DFT results

Compound, Space group, System, Method, Remark, Result
V4AuCuC2, P-6m2, "(11-20) surface, 4.3 Å film", r2SCAN, -, workfunction 4.3 eV
ScInS3, -, "neutral Sc vacancy in a sheet, simulation box of 20 atoms", HSE12, "doubtful: the cell, or its vacuum, may be too small for this result", E_vac − E_CBM 5.1 eV
TiMoNi4Si9, Cm, "Co substituting for Ni (site 4 of 4), 1 in 12", optPBE-vdW, -, substitutional energy -0.5 eV
SnSi15, Cm, "neutral Si vacancy (site 11 of 15), 48-atom cell", SCAN, "doubtful: the moment doesn't fit the electron count, so bands are partly filled on this k-mesh", total spin magnetic moment of the cell 0.625 μ_B; maximum local spin moment 0.113 μ_B
TlHfS2Cl, P21/m, -, r2SCAN, doubtful, reciprocal of the direction-averaged inverse hole effective mass 1.132 m₀
La5NiTe2, Pbam, -, r2SCAN, -, unit-cell edge length a 8.306 Å; unit-cell parameter b 12.85 Å; unit cell dimension c 4.634 Å; mass density 6.770 g/cm3; average nearest-neighbor distance 2.991 Å; shortest nearest-neighbor distance 2.688 Å
Rh2WO6, P42/mnm, -, HSE06, -, calculated bandgap energy 1.2 eV
Rh2Al5, P63/mmc, "substitutional Mg on the Rh site (12-fold site), 1 of 8 replaced", r2SCAN+SOC, -, density of states within about 0.4 eV of the Fermi energy 0.239 states/eV per atom
Nb2CuC MAX phase(11-20) surface, -, t_film = 7.8 Å, HSE06, -, density of states within about 0.2 eV of the Fermi energy 0.504 states/eV per atom
TiIn2(100) surface, Cmmm, t_film = 4.2 Å, HSE06, -, calculated bandgap energy 0.0 eV
WIrCo2, Ama2, "substitutional Ru on the Co site (next to 6 Co, 2 Ir and 4 W), 1 of 16 replaced", PBEsol, -, density of states within about 0.4 eV of the Fermi energy 0.762 states/eV per atom; electron spin polarization in an energy window around EF 0.18 %; total spin magnetic moment of the cell 4.66 μ_B; maximum local spin moment 0.617 μ_B
In6Sn(11-20) surface, R-3, t_film = 14.0 Å, PBEsol, -, workfunction 4.0 eV
AuSO4, I-4, -, PBEsol, "doubtful: the average over energy may be far from the value at the Fermi level itself, and can even change the other way", density of states within about 0.4 eV of the Fermi energy 0.422 states/eV per atom
cubic RbCdF3, -, -, PBEsol, -, volume per atom 17 Å^3/atom
Sc6Si2Te3Se, P-1, "neutral Te on the Sc site (next to 1 Se, 2 Si and 3 Te), simulation box of 36 atoms", PBEsol, -, density of states within about 0.4 eV of the Fermi energy 0.363 states/eV per atom
K4CdBi2(11-20) surface, R-3m, t_film = 12.2 Å, HSE06, -, calculated minimum direct energy gap 0.769 eV